First-principles data

## monoclinic B1 H6 N2 Na1 [P21/c]
DFT-r2SCAN results
ω_max: 3490 cm^-1
centroid of the phonon DOS: 1125 cm^-1
Debye temp. (from avg. phonon frequency): 2159 K
widest gap in the phonon density of states: 1004 cm^-1
zero-point energy: 209.3 meV per atom
specific isochoric heat capacity c_v at T = 298 K: 1.51 kJ/(kg K)

## V3S4 [P63/m]
DFT-r2SCAN results
remark: may be too low, without LO-TO splitting
ω_max: 385 cm^-1